Calculated properties

Crystal, Case, Functional, Remark, Result
scission of surface-bound CNC(CH2)NC into surface-bound CH2CNC and CN on Ru(0001) predosed with O to 9.8 atoms/nm², slab cell with a surface area of 1.02 nm², optB88-vdW//rev-vdW-DF2, the same calculation in rev-vdW-DF2 missed its lab check on clean surfaces' barriers; the top lies below the separated reactants or products, "activation energy from the adsorbed reactant 1.18 eV; reverse activation energy relative to the separately adsorbed products -0.14 eV; coverage-induced shift of the transition-state energy from its clean-surface value, both relative to the gas phase 1.53 eV"
the reaction CH2CH* → CH2C* + H* on Al/Co-terminated CoAl(110), -, rev-vdW-DF2, this method missed its lab check, activation energy from the adsorbed reactant 0.37 eV
reaction CuO(cod)* → Cu(cod)* + O* on Cu(111), "cod: 1,5-cyclooctadiene", optB88-vdW//rev-vdW-DF2, the same calculation in rev-vdW-DF2 missed its lab check; the saddle has no imaginary mode on a rigid slab; the top lies below the separated reactants or products, activation energy from the adsorbed reactant 0.06 eV
H loss from adsorbed HCOOH to give HCOO* and H* on Mo(110) after preadsorption of 2.3 C5H5 per nm², slab cell with a surface area of 1.75 nm², rev-vdW-DF2, this method missed its lab check on clean surfaces' barriers, activation energy from the adsorbed reactant 0.45 eV; reverse activation energy relative to the separately adsorbed products 1.75 eV
the reaction SiCl2N(C(CH3)(NCH3))(CH3)* → Me-amd* + SiCl2* on Si-terminated MnP-type RhSi(011) (axes b < a < c), "Me-amd: N,N'-dimethylacetamidinate", RPBE//rev-vdW-DF2, -, activation energy from the adsorbed reactant 0.65 eV
the reaction WOF3* → WF3* + O* on Si-terminated tetragonal WSi2(112), -, rev-vdW-DF2, this method missed its lab check; a much lower path may exist, activation energy from the adsorbed reactant 1.41 eV
dissociation of adsorbed CHNH into CNH* and H* on Si-terminated Mo3Si(110), -, optB88-vdW//rev-vdW-DF2, the same calculation in rev-vdW-DF2 missed its lab check, activation energy from the adsorbed reactant 1.09 eV
reaction chain-C6* → CCCC* + C2* on Al-terminated γ-TiAl(110), chain-C6: a chain of bare carbon atoms, optB88-vdW//rev-vdW-DF2, the same calculation in rev-vdW-DF2 missed its lab check, activation energy from the adsorbed reactant 0.98 eV
the reaction Mo((CH3)3CN)2(NH2)* → Mo((CH3)3CNH)((CH3)3CN)(NH)* on Mo/N-terminated β-Mo2N(001), -, optB88-vdW//rev-vdW-DF2, the same calculation in rev-vdW-DF2 missed its lab check; the program warned about an electronic state, activation energy from the adsorbed reactant 1.39 eV
dissociation of adsorbed SiClI into SiCl* and I* on Si-terminated NbSi2(10-12), -, r2SCAN+rVV10//rev-vdW-DF2, the same calculation in rev-vdW-DF2 missed its lab check; the saddle has no imaginary mode on a rigid slab; the surface itself rearranges; the top lies below the separated reactants or products, activation energy from the adsorbed reactant -0.15 eV
*CH3CCHCCH3 → *CH3CCHCCH2 + *H on the Al/Ni-terminated NiAl(110) facet, -, optB88-vdW//rev-vdW-DF2, the same calculation in rev-vdW-DF2 missed its lab check, activation energy from the adsorbed reactant 0.54 eV
scission of chemisorbed OSiO into adsorbed SiO and adsorbed O on CsCl-type RuSi(110) with Ru/Si termination, -, rev-vdW-DF2, this method missed its lab check; the surface itself rearranges; a pose that displaces a surface atom is lower, activation energy from the adsorbed reactant 1.13 eV
CH3OH(ads) → CH3(ads) + OH(ads) on Ir(211), -, optB88-vdW//rev-vdW-DF2, the same calculation in rev-vdW-DF2 missed its lab check, activation energy from the adsorbed reactant 1.44 eV; transition-state energy relative to the gas-phase reactant 0.51 eV
*Ir(CH2CHCH2)(CO)3 → *Ir(CH2CHCH)(CO)3 + *H on the Al/Ir-terminated IrAl(110) facet, -, rev-vdW-DF2, this method missed its lab check, activation energy from the adsorbed reactant 0.87 eV; transition-state energy relative to the gas-phase reactant -2.74 eV
SiBr3I* → SiBr3* + I* on the Si-terminated (10-11) surface of hexagonal MoSi2, -, r2SCAN+rVV10//rev-vdW-DF2, the same calculation in rev-vdW-DF2 missed its lab check; the surface itself rearranges, activation energy from the adsorbed reactant 0.30 eV; transition-state energy relative to the gas-phase reactant -0.32 eV
reaction Ti(CH3CH(CH3)O)* → Ti(CH3C(CH3)O)* + H* on N/Ti-terminated TiN(100), -, optB88-vdW//rev-vdW-DF2, "the same calculation in rev-vdW-DF2 missed its lab check; the barrier may be too low, as DFT didn't follow the whole path; the top lies below the separated reactants or products", activation energy from the adsorbed reactant 0.76 eV
"CH3C(C)CH(a) → CH3CC(a) + CH(a), Al3Sc(111), Al/Sc termination", -, r2SCAN+rVV10//rev-vdW-DF2, the same calculation in rev-vdW-DF2 missed its lab check, activation energy from the adsorbed reactant 1.33 eV
*CHNH → *CNH + *H on the Si/Ti-terminated Ti5Si3(0001) facet, -, rev-vdW-DF2, "this method missed its lab check; the program warned about an electronic state; the barrier may be too low, as DFT didn't follow the whole path", activation energy from the adsorbed reactant 1.10 eV
CHC* → CH* + C* on Ni(111), -, optB88-vdW//rev-vdW-DF2, the same calculation in rev-vdW-DF2 missed its lab check, activation energy from the adsorbed reactant 1.31 eV
reaction Ta(NH2)(Cp)* → Ta(Cp)* + NH2* on N-terminated ε-TaN(10-11), -, rev-vdW-DF2, this method missed its lab check, activation energy from the adsorbed reactant 0.56 eV
Rh–F bond scission in RhF* to give Rh* and F* on N-modified Rh(111) (6.0 N adatoms per nm²), slab cell with a surface area of 1.01 nm², r2SCAN+rVV10//rev-vdW-DF2, the same calculation in rev-vdW-DF2 missed its lab check on clean surfaces' barriers; the layer has a lower arrangement that the search missed; the slab's lower magnetic state isn't used, "activation energy from the adsorbed reactant 0.73 eV; reverse activation energy relative to the separately adsorbed products 0.45 eV; coverage-induced shift of the transition-state energy from its clean-surface value, both relative to the gas phase 0.11 eV"
the reaction CH3CN* → CH2CN* + H* on Si-terminated CoSi2(111), -, rev-vdW-DF2, this method missed its lab check, activation energy from the adsorbed reactant 1.47 eV; transition-state energy relative to the gas-phase reactant 0.22 eV
reaction Al(N(CH3)2)(EtCp)* → Al(EtCp)* + N(CH3)2* on Al-terminated RuAl(100), -, rev-vdW-DF2, this method missed its lab check, activation energy from the adsorbed reactant 0.94 eV
reaction Ni(CH2CHCH2)(Cp)* → Ni(CH2CHCH)(Cp)* + H* on Ni/Si-terminated NiSi(111) precovered with 2.6 Si per nm², slab cell with a surface area of 1.16 nm², r2SCAN+rVV10//rev-vdW-DF2, the same calculation in rev-vdW-DF2 missed its lab check on clean surfaces' barriers, activation energy from the adsorbed reactant 1.06 eV; transition-state energy relative to the gas-phase reactant -0.82 eV